formula	system	functional	dipole moment [D]
gaseous Ir(MeCp)(C4H6)	name: (butadiene)(methylcyclopentadienyl)iridium	ωB97M-V without VV10//ωB97X-D3(BJ)	1.55